crystal & symmetry & functional & remark & formation enthalpy [eV atom⁻¹] \\
\hline
CuYSe2 & R-3m, no. 166 & MACE-MPA-0 (machine-learned potential) & - & -1.14 \\
Ru2GeSi & Fm-3m, no. 225 & DFT (PBEsol) & - & -0.48 \\
CrCdF6 & R-3, no. 148 & r2SCAN+rVV10 & - & -2.68 \\
Y2ScGaN & P4/mmm & HSE06 hybrid DFT & doubtful: it includes the strain energy of another functional's geometry & -1.13 \\
BiBaLi2P & I4mm, no. 107 & SOGGA & - & -0.70 \\
Be2Ge2PBiAs2 & C2 & HSE06 hybrid DFT & - & -0.13 \\
Sn2SrCs2Se4 & C2/m, no. 12 & optB88-vdW & - & -1.18 \\
Al3GaIn4Sb8 & P-4m2, no. 115 & DFT (PBEsol) & - & -0.09 \\
SnMnNa2Br6 & R3, no. 146 & HSE06 hybrid DFT & - & -1.34 \\
BiSnHf2Sb2 & Cm, no. 8 & MACE-MPA-0 (machine-learned potential) & - & -0.26 \\
Pb4SSeTe2 & Pm, no. 6 & r2SCAN meta-GGA & doubtful: it includes the strain energy of another functional's geometry & -0.55 \\
ThLi2Rb2O4 & C2/m, no. 12 & r2SCAN meta-GGA & - & -2.48 \\